DFT results

YTiSb (space group P4/nmm) / PET-MAD-S 1.6 (machine-learned potential) / frequency of the lowest Γ-point optical mode (negative values denote imaginary frequencies): 86.36 cm-1
Mg₂Si₂P₃As (space group C2) / r²SCAN / a-axis length: 11.77 Å / lattice constant b: 5.751 Å / c-axis length: 5.789 Å / crystal density: 2.638 g/cm3 / average nearest-neighbour interatomic distance: 2.337 Å / lattice parameter β (conventional cell): 118.9 deg
InGeTe2 (space group R-3m), -1.5% biaxial strain in the (0001) plane / r²SCAN / frequency of the lowest Γ-point optical mode (negative values denote imaginary frequencies): 53.39 cm-1
W₂Ti (space group Fd3̄m) / BLYP / volume per atom: 18.0 A^3/atom
ordered Ba₀.₅Sr₀.₅Te (space group R3̄m), +3% uniaxial strain along [11-20] / PBEsol+D3 / frequency of the lowest Γ-point optical mode (negative values denote imaginary frequencies): 82.64 cm-1
CoIrMnGe (space group F4̄3m), at 12 GPa / r²SCAN / volume per atom: 12.4 A^3/atom
zirconium germanate (ZrGeO₄) (space group Cmmm), +0.75% biaxial strain in the (001) plane / HSE06 / a-axis length: 6.554 Å / lattice constant b: 6.714 Å / c-axis length: 3.045 Å / crystal density: 5.649 g/cm3 / average nearest-neighbour interatomic distance: 1.940 Å / shortest O–neighbor distance in the first coordination shell: 1.893 Å
FeMn₅ (space group P6̄2m) / r²SCAN / calculated band gap: 0.00 eV
In₂SeI₄ (space group I4/mmm) / PET-OMAD-S (machine-learned potential) (remark: without LO-TO splitting) / highest phonon wavenumber at q = 0 (without LO–TO splitting): 153 cm-1
Ga₃AlZn₂O₈ (space group R3̄m) / r²SCAN / static dielectric constant: 10.1
alpha-yttrium fluorosulfide (space group P4/nmm) / rev-vdW-DF2 / calculated band gap: 1.27 eV
GaMg₃C (space group Pm3̄m) / PBEsol / frequency of the lowest Γ-point optical mode (negative values denote imaginary frequencies): 131.7 cm-1 / electron-phonon coupling constant λ: 0.396 / average distance an electron travels between collisions at 300 K: 10.33 nm
ordered SnS₀.₇₅Se₀.₂₅ (space group Pmmm) / LDA / highest zone-center phonon frequency of the computed cell: 212.7 cm-1
AlInPSb (space group Pmc2₁) / LDA / ΔHf: -0.26 eV per atom
RbKO6 (space group C2/m) / vdW-DF3-opt2 / volume per atom: 16.6 A^3/atom
barium aluminum niobate (Ba₂AlNbO₆) (space group Fm3̄m) / r²SCAN+D3(BJ)-ATM / ΔHf: -3.27 eV per atom
InSnRbBr₄Cl₂ (space group C2), -2.4% biaxial strain in the (001) plane / r²SCAN+D3(BJ) / strain energy per atom: 3.152 meV atom⁻¹ / average in-plane stress (tensile positive): -0.562 GPa
CuBaSi₂P₃ (space group P2₁/m) / MS2 (remark: doubtful: it includes the strain energy of another functional's geometry) / ΔHf: -0.50 eV per atom
SnCuSb (space group Pmn2₁) / LDA / density of electronic states g(E) within roughly 0.2 eV on either side of the Fermi level: 0.413 states/eV per atom
PdPtHfY (space group F4̄3m) / PBEsol (remark: without LO-TO splitting) / highest phonon wavenumber at q = 0 (without LO–TO splitting): 180 cm-1
Ruddlesden-Popper Ba2SnO4 (space group I4/mmm), +0.5% uniaxial strain along [001] / mBEEF / calculated band gap: 3.35 eV
Li4CuNBrCl (space group Imm2) / DD-PBE0 / calculated minimum direct energy gap: 3.238 eV
FeBr4 (space group Cmmm) / HSE06 / maximum local spin moment: 2.735 μ_B
GaCdCuS₃ (space group Cm), +1.5% biaxial strain in the (001) plane / r²SCAN / strain energy per atom: 2.735 meV atom⁻¹ / average in-plane stress (tensile positive): 1.401 GPa